crystal, case, functional, remark, initial-state chemical shift of the O 1s binding energy from its mean in the defect-free film [eV], "initial-state contribution to the O 1s binding energy shift, referenced to the same atom with no defect present [eV]"
amorphous InGaZnO4, "O atom (bonded to 2 In and 1 Ga; 3.36 Å from the defect) at an O vacancy holding two H (charge +2; as one H on metal and a hydroxyl; the missing O was bonded to 1 In, 1 Ga and 1 Zn; nearest metals Ga at 1.8 Å, In at 2.4 Å, Zn at 2.5 Å, Zn at 3.0 Å and Ga at 3.6 Å)", r²SCAN, "not checked against measurements; a learned potential made the glass; without the cell's charged background, about 0.2 eV higher per unit of positive charge; with the core hole its sign may differ", 0.14, -0.12